Computed values

dissociation of cyclo[CH₂CH₂CH₂CH₂CH]* into cyclo[CH₂CH₂CH₂CHCH]* and H* on the Ru/Si-terminated (110) slab of CsCl-type RuSi by r²SCAN+rVV10//rev-vdW-DF2 (remark: not checked against measurements) → reaction energy E_rxn, non-interacting separate adsorbates -0.22 eV
bare (0001) face of ruthenium, reaction C4H10N* + H2O → BuNH2 + OH* at a full inhibitor layer of butylamine (bound by BuNH2 → C4H10N* + ½ H2; 2.5 per nm²), 1.57 nm² of surface per supercell by optB88-vdW//r²SCAN+rVV10 (remark: r2SCAN+rVV10 missed its lab check on layers' densities and losses) → reaction energy to the adsorbed products, relative to the separated reactants -0.96 eV, ΔEr for non-interacting reactants going to non-interacting products 0.32 eV, ΔE_des (gaseous product) 1.29 eV
reaction Mo(EtCp)* + H* → Mo* + EtCpH* on Mo(110), EtCpH: 1-ethylcyclopentadiene by rev-vdW-DF2 (remark: this method puts whole depositions too far uphill) → reaction energy E_rxn, non-interacting separate adsorbates 0.68 eV
amorphous SiO₂ film surface with an areal OH density of 4.1/nm², reaction [C2H3O2]* + Hf(NEtMe)4 → NEtMe* + [C2H3O2]Hf(NEtMe)3 (Hf(NEtMe)4 = tetrakis(ethylmethylamido)hafnium) at a full inhibitor layer of acetic acid (bound by AcOH + OH* → C2H3O2* + H2O; 3.4 per nm²), less one molecule per cell,, 1.45 nm² of surface per supercell by HSE06-D3(BJ)//r²SCAN+rVV10 (remark: not checked against measurements; one patch of a glass that a learned potential made; the slab has a lower form) → reaction energy to the adsorbed products, relative to the separated reactants -1.49 eV, ΔEr for non-interacting reactants going to non-interacting products -0.72 eV
AlH₃I(ads) + TiI₃(ads) → TiHI₃(ads) + AlH₂I(ads) on Al-terminated γ-TiAl(110) by r²SCAN+rVV10//rev-vdW-DF2 (remark: this method puts whole depositions too far uphill; a bond is so stretched that an adsorbate may be little more than its pieces; the slab's lower magnetic state isn't used) → reaction energy E_rxn, non-interacting separate adsorbates -0.23 eV
SiFI(ads) → SiF(ads) + I(ads) on hexagonal MoSi₂(10-11) (Si termination) by rev-vdW-DF2 (remark: not checked against measurements; the surface itself rearranges) → reaction energy E_rxn, non-interacting separate adsorbates -0.51 eV
W(110) whose terrace holds 3.5 Cl atoms per nm², etch step *WO2Cl + *Cl → WO2Cl2(g) (the W is an adatom, and takes Cl from the terrace), periodic surface cell, 1.13 nm² in area by RPBE//r²SCAN+rVV10 (remark: not checked against measurements) → energy change of reaction through to fully separated products 3.04 eV, ΔE_rxn before desorption of the products 0.34 eV, energy to desorb the gaseous product 2.71 eV
SiHI(ads) → SiI(ads) + H(ads) on Si-terminated TaSi₂(10-12) by rev-vdW-DF2 (remark: not checked against measurements) → reaction energy E_rxn, non-interacting separate adsorbates -0.29 eV
amorphous Si3N4 with 4.3 NH2 and 4.3 NH per nm², etch step (*N)2(*NH)Si(NH2) + HF(g) → (*N)2SiF(NH2)···*NH2 (HF adding across the Si-N back bond (to *NH), with a neighbouring group of the surface as the proton's relay), at the Si that starts bonded to N at 1.71, N at 1.71, N at 1.81 and N at 1.85 Å, 1.16 nm² cell by RPBE//r²SCAN+rVV10 (remark: not checked against measurements; its edge-sharing tetrahedra may be unusually reactive; one patch of a glass that a learned potential made; one site of one small amorphous model; other bonds change too; the surface is metastable, as it has a lower form) → reaction energy ΔEr (product relative to isolated reactants) -2.65 eV
pristine (100) surface of TiN, reaction MoF6 → MoF6* (between the inhibitors) at a full inhibitor layer of aniline (bound by aniline → C6H6N* + ½ H2; 4.5 per nm²), 1.78 nm² of surface per supercell by optB88-vdW//r²SCAN+rVV10 (remark: not checked against measurements) → reaction energy to the adsorbed products, relative to the separated reactants -1.67 eV
otherwise clean Si0.5Ge0.5(001)-2×1, strained to the lattice of Si (−2.0%), reaction SiHCl2* → SiCl2* + H* (decomposition of an adsorbed fragment; the group's H moves to a surface Si atom that is three or more bonds from its site, and its Si atom bonds to a surface Ge atom that is two bonds from its site) at the two atoms of one dimer (Si-SiHCl2 and Si-H), 2.36 nm² cell by RPBE//r²SCAN+rVV10 (remark: not checked against measurements; one random arrangement of the alloy; the reference surface relaxed to a lower form) → E_rxn -0.36 eV
the reaction Cu(hfac)(vtms)* → Cu(vtms)* + hfac* on Cu(111), hfac: hexafluoroacetylacetonate, vtms: vinyltrimethylsilane, SiC5H12 by r²SCAN+rVV10//rev-vdW-DF2 (remark: this method puts whole depositions too far uphill) → reaction energy E_rxn, non-interacting separate adsorbates 0.18 eV